AlGa3Hf8 (P422, tetragonal) was studied in AM05 (remark: doubtful: it includes the strain energy of another functional's geometry), where its energy of mixing ΔE_mix (reference states: Hf2Ga and Hf2Al, both in space group I4/mcm) equals -1.517 meV atom⁻¹.